First-principles data

With r2SCAN, we obtain for HfReSi in P-62m (r2SCAN-relaxed structure) a product ρλ of resistivity and mean free path (constant mean free path, along a) of 60.8 ×10⁻¹⁶ Ω m², a product ρλ of resistivity and mean free path (constant mean free path, along c) of 20.1 ×10⁻¹⁶ Ω m² and a product ρλ of resistivity and mean free path (constant mean free path, from the conductivity's mean over directions) of 36.3 ×10⁻¹⁶ Ω m². With r2SCAN (VASP), we obtain for half-Heusler MgNiBi (remark: not checked against measurements) a product ρλ of resistivity and mean free path (constant mean free path) of 11.2 ×10⁻¹⁶ Ω m². Calculations on Na2CdSn in P63/mmc (r2SCAN structure) with PBEsol (remark: its Fermi surface is small, so slight doping could change this greatly) yield a product ρλ of resistivity and mean free path (constant mean free path, along a) of 113 ×10⁻¹⁶ Ω m², a product ρλ of resistivity and mean free path (constant mean free path, along c) of 489 ×10⁻¹⁶ Ω m² and a product ρλ of resistivity and mean free path (constant mean free path, from the conductivity's mean over directions) of 151 ×10⁻¹⁶ Ω m². With r2SCAN with spin–orbit coupling, we obtain for LiCaPb in P-6m2 (r2SCAN-relaxed structure) a product ρλ of resistivity and mean free path (constant mean free path, along a) of 36.8 ×10⁻¹⁶ Ω m², a product ρλ of resistivity and mean free path (constant mean free path, along c) of 58.1 ×10⁻¹⁶ Ω m² and a product ρλ of resistivity and mean free path (constant mean free path, from the conductivity's mean over directions) of 41.9 ×10⁻¹⁶ Ω m². Calculations on LaIrP in I41md (r2SCAN structure) with PBEsol yield a product ρλ of resistivity and mean free path (constant mean free path, along a) of 17.9 ×10⁻¹⁶ Ω m², a product ρλ of resistivity and mean free path (constant mean free path, along c) of 24.1 ×10⁻¹⁶ Ω m² and a product ρλ of resistivity and mean free path (constant mean free path, from the conductivity's mean over directions) of 19.6 ×10⁻¹⁶ Ω m². With PBEsol, we obtain for Ti6O in P-31c (r2SCAN-relaxed structure) a product ρλ of resistivity and mean free path (constant mean free path, along a) of 28.1 ×10⁻¹⁶ Ω m², a product ρλ of resistivity and mean free path (constant mean free path, along c) of 20.8 ×10⁻¹⁶ Ω m² and a product ρλ of resistivity and mean free path (constant mean free path, from the conductivity's mean over directions) of 25.2 ×10⁻¹⁶ Ω m². Calculations on YCoIn5 in P4/mmm (r2SCAN structure) with r2SCAN yield a product ρλ of resistivity and mean free path (constant mean free path, along a) of 16.6 ×10⁻¹⁶ Ω m², a product ρλ of resistivity and mean free path (constant mean free path, along c) of 28.4 ×10⁻¹⁶ Ω m² and a product ρλ of resistivity and mean free path (constant mean free path, from the conductivity's mean over directions) of 19.2 ×10⁻¹⁶ Ω m². Calculations on alpha-calcium metal with TASK (remark: not checked against measurements) yield a product ρλ of resistivity and mean free path (constant mean free path) of 16.5 ×10⁻¹⁶ Ω m². With r2SCAN with spin–orbit coupling, we obtain for HfRhSi in Pnma (crystal structure from r2SCAN, cell edges b, a, c in order of increasing length) a product ρλ of resistivity and mean free path (constant mean free path, along a) of 22.1 ×10⁻¹⁶ Ω m², a product ρλ of resistivity and mean free path (constant mean free path, along b) of 16.3 ×10⁻¹⁶ Ω m², a product ρλ of resistivity and mean free path (constant mean free path, along c) of 15.0 ×10⁻¹⁶ Ω m² and a product ρλ of resistivity and mean free path (constant mean free path, from the conductivity's mean over directions) of 17.3 ×10⁻¹⁶ Ω m². Calculations on CaPt2 in P63/mmc (r2SCAN-relaxed structure) with HSE06 yield a product ρλ of resistivity and mean free path (constant mean free path, along a) of 21.5 ×10⁻¹⁶ Ω m², a product ρλ of resistivity and mean free path (constant mean free path, along c) of 30.9 ×10⁻¹⁶ Ω m² and a product ρλ of resistivity and mean free path (constant mean free path, from the conductivity's mean over directions) of 24.0 ×10⁻¹⁶ Ω m². Calculations on LaAuBi2 in P4/nmm (r2SCAN-relaxed structure) with HSE06 (remark: without dispersion, so weakly bound layers or chains may lie too far apart) yield a product ρλ of resistivity and mean free path (constant mean free path, along a) of 18.0 ×10⁻¹⁶ Ω m², a product ρλ of resistivity and mean free path (constant mean free path, along c) of 38.0 ×10⁻¹⁶ Ω m² and a product ρλ of resistivity and mean free path (constant mean free path, from the conductivity's mean over directions) of 21.8 ×10⁻¹⁶ Ω m². With PBEsol, we obtain for Ni5Ga3 in Cmmm (with the a axis shorter than b) (remark: not checked against measurements) a product ρλ of resistivity and mean free path (constant mean free path, along a) of 11.2 ×10⁻¹⁶ Ω m², a product ρλ of resistivity and mean free path (constant mean free path, along b) of 15.9 ×10⁻¹⁶ Ω m², a product ρλ of resistivity and mean free path (constant mean free path, along c) of 12.4 ×10⁻¹⁶ Ω m² and a product ρλ of resistivity and mean free path (constant mean free path, averaged over directions) of 12.9 ×10⁻¹⁶ Ω m².